First-principles data

formula	space group	functional	formation energy [eV per atom]
2H-germanium monohydride	-	r²SCAN	0.10
orthorhombic SnPtS	Pca2$_1$	PBE	-0.57
tetragonal NpAsTe	I4/mmm	r2SCAN+rVV10	-1.13
Sr3Ga2O5Cl2	I4/mmm	r²SCAN	-2.65
monoclinic Mn$_4$CoS$_8$	C2/m	PBEsol	-0.65
orthorhombic CaPoF$_6$	Pmn2$_1$	HSE06	-2.93
cubic CdCo$_4$Lu	F-43m	r²SCAN	-0.08
CaTiF6	Fm-3m	r2SCAN0	-4.03